formula  space group  case  theory  remark  result
diffusion of the Si self-interstitial along the metastable form of the coincidence interface of Si-terminated NiSi2(111) with N-terminated TiN(111)  -  matched at 7:12 surface cells, rotated by 10.9°, TiN strained by -2.8% and -2.8%  PBEsol  the same calculation in r2SCAN missed its lab check; an idealized interface; a path might leave an antisite behind; the clean interface may be only metastable  migration barrier (along [-101]) 1.38 eV; migration barrier (along [1-21]) 1.38 eV
InGaZnO4  P2/m  Cr migration by the interstitial mechanism, with its cations ordered, path: the lowest for long-range travel along one line, charge +3  r2SCAN  depends on the cell's size; not checked against measurements  migration barrier 1.29 eV
Ti  P6_3/mmc  tungsten diffusing by the vacancy mechanism, on Ti's site, paired with a vacancy of Ti  r2SCAN  not checked against measurements; a lower path may be missing  migration barrier (within the (001) plane) 0.61 eV; upper bound on the migration barrier (in all three dimensions) 0.63 eV; top of the highest hop in which the guest moves (above the lowest guest-vacancy pair) 0.61 eV
Hf2Si  I4/mcm  Si on Hf's site paired with one Hf vacancy  PBEsol  the same calculation in r2SCAN missed its lab check on diffusion in compounds; a lower path may exist  migration barrier (in the basal plane) 2.55 eV; activation energy of diffusion, formation plus migration (in the basal plane, stoichiometric crystal at 300 °C) 8.44 eV